Computed values

With HSE06 hybrid DFT, we obtain for Rb2CaH4 (I4/mmm) a theoretical electronic band gap of 4.42 eV.
With DD-r2SCANH, we obtain for pure-silica chabazite (SiO2) (R-3m) a theoretical electronic band gap of 11.57 eV. When SiO2 (amorphous, fused silica) is measured, the band gap is 9.0 eV (298 K).
With DFT (PBE), we obtain for LaRe3B2 (P6/mmm) a theoretical electronic band gap of 0.00 eV.